Calculated properties

1. GaAl2B2N5 (Imm2): optPBE-vdW bulk modulus 233 GPa
2. CuNbAl2 (P4/mmm): DFT (PBEsol) phonon-limited resistivity at 300 K 8 μΩ cm
3. In2SnSTe2 (P3m1): DFT (PBEsol) lattice constant a 4.283 Å, lattice constant c 10.32 Å, density 6.438 g/cm³, mean distance to the nearest neighbour 2.949 Å
4. Co4Ni5PtCu2 (I4/mmm): DFT (r2SCAN) net magnetic moment 0.9 μB/atom
5. Be3Zn3Te4Se2 (P1): r2SCAN+D3(BJ)-ATM+SOC energy of mixing from BeZnTe2 and BeZnSe2 in the R3m structure 17.62 meV/atom
6. Y3InS6 (R3): DFT (r2SCAN) lowest optical phonon at the zone centre (negative if imaginary) 81.99 cm⁻¹, mean electronic relative permittivity 6.083, long-wavelength refractive index (mean over directions) 2.466, birefringence (extraordinary less ordinary index) -0.023
7. As2O2Te (I4/mmm): hybrid DFT (HSE06) volume 16 Å³/atom
8. VFe3 (Pm-3m): r2SCAN-L (remark: doubtful) volume 12 Å³/atom
9. ScVB4 (Immm): SevenNet-l3i5 (machine-learned potential) lowest optical phonon at the zone centre (negative if imaginary) 221.9 cm⁻¹
10. V2MnRu2Ir (I4/mmm): hybrid DFT (HSE06) (remark: not the ground state; doubtful: the cell and its end members may not have kept one structure) energy of mixing from V2MnRu3 and V2MnIr3 in the P4/mmm structure -25.40 meV/atom
11. cotunnite-type MgH2: hybrid DFT (HSE06) computed smallest direct gap 4.380 eV
12. CaReF6 (R-3), +1% biaxial strain in the (11-20) plane: DFT (PBEsol) lattice constant a 5.921 Å, lattice constant c 14.66 Å, density 3.830 g/cm³, mean distance to the nearest neighbour 1.990 Å, shortest distance from Re to its first shell of neighbours 1.953 Å, longest distance from Re to its first shell of neighbours 1.956 Å
13. WRu (R3): DFT (r2SCAN) density 15.81 g/cm³, mean distance to the nearest neighbour 2.505 Å, lattice constant a 6.994 Å, lattice constant c 8.480 Å, mean distance from the Ru site to its first shell of neighbours 2.837 Å
14. YTiO (P4/nmm), using the ScTiO cell parameters: rVV10 density of states within about 0.2 eV of the Fermi level 0.882 states/eV per atom
15. Cs4BeAs2 (R-3m): DFT (r2SCAN) hole mass (harmonic mean over directions) 1.294 m_e
16. Zr2Ti2PbGa (I4mm): hybrid DFT (HSE06) volume 20 Å³/atom
17. Y2SiTe (C2/m): optB88-vdW density of states within about 0.4 eV of the Fermi level 0.327 states/eV per atom
18. Hf2ZrVZn2Ga2 (C222): PET-OMat-S (machine-learned potential) transverse speed of sound in a polycrystal 2.237 km/s, elastic Debye temperature 288.3 K
19. KIF2 (P63/mmc), (10-10)-plane biaxial strain: +3%, cell clamped out of plane: DFT (PBEsol) energy relative to the unstrained cell 4.185 meV/atom, mean in-plane stress, positive in tension 1.084 GPa
20. Ru2Co (P-62m): HISS density of states within about 0.2 eV of the Fermi level 0.696 states/eV per atom
21. Cs2MgSiS4 (I-42m): DFT (r2SCAN) volume 29 Å³/atom
22. InAlP2 (I-42d), (001) biaxial strain, ε = +1.5%: PET-OMat-S (machine-learned potential) energy relative to the unstrained cell 3.362 meV/atom, mean in-plane stress, positive in tension 1.518 GPa
23. VMo (Pm-3m): BEEF-vdW density of states within about 0.2 eV of the Fermi level 0.715 states/eV per atom, mean Fermi velocity 6.440 10⁵ m/s, shear modulus (Hill average) 71.19 GPa, Young's modulus (Hill average) 192.9 GPa, elastic constant C11 372.2 GPa, elastic constant C12 146.5 GPa
24. Cu2Ag (Fd-3m): DFT (r2SCAN) (remark: doubtful: two programs disagree under PBEsol) electron-phonon coupling constant λ 0.180
25. FrBiN2 (Fd-3m): DFT (r2SCAN) (remark: without LO-TO splitting) highest zone-center phonon frequency 779 cm-1
26. MnCoSi4 (P4/mmm): DFT (PBEsol) formation energy -0.4 eV/atom
27. Ru2AlCu (R-3m): r2SCAN+rVV10 density of states within about 0.2 eV of the Fermi level 0.938 states/eV per atom, mean Fermi velocity 2.665 10⁵ m/s
28. CuIn2 (Fm-3m): DFT (r2SCAN) volume 21 Å³/atom
29. TiMoN2 (P312): PET-OMat-S (machine-learned potential) elastic constant C44 212.7 GPa, Poisson's ratio (Hill average) 0.247, longitudinal speed of sound in a polycrystal 8.671 km/s, transverse speed of sound in a polycrystal 5.028 km/s, elastic Debye temperature 773.4 K
30. In7N2P4As (R3m), ε_[11-20] = -1.5%, uniaxial: DFT (PBEsol) lowest optical phonon at the zone centre (negative if imaginary) 26.83 cm⁻¹
31. GeSi2 (I41/amd), 1 GPa: DFT (r2SCAN) lowest optical phonon at the zone centre (negative if imaginary) 113.8 cm⁻¹, mean lattice thermal conductivity at 300 K 72.52 W/(m K), lattice thermal conductivity across the c axis at 300 K 81.45 W/(m K), mean lattice thermal conductivity at 300 K with a single isotope of each element 85.02 W/(m K)
32. KLi2Sb (Fm-3m): PET-OMat-S (machine-learned potential) (remark: without LO-TO splitting) highest zone-center phonon frequency 241 cm-1